First-principles data

We ran GGA-PBEsol on YPt2Sn [P63/mmc] and found that its density of states within about 0.2 eV of the Fermi energy is 0.443 states/eV per atom. We ran BEEF-vdW on a (10-10) film of Fe6Co5Ni (about 10 Å thick ({211} on the underlying cubic axes), with Mo for the outermost Fe) (remark: doubtful: the cells may differ in a second way, such as a distortion that only some of them made, so their differences needn't come from the stated change) and found that its density of states within about 0.2 eV of the Fermi energy is 0.929 states/eV per atom and its spin polarization P close to the Fermi level is -37.11 %. We ran GAM on the (110) surface of RuPt8 [I4/mmm] (17.6 Å film) and found that its density of states within about 0.2 eV of the Fermi energy is 1.916 states/eV per atom. When NiAu₄(110) [I4/m] (8.9 Å thick film) is calculated with GGA-PBEsol, the density of states within about 0.2 eV of the Fermi energy is 0.578 states/eV per atom.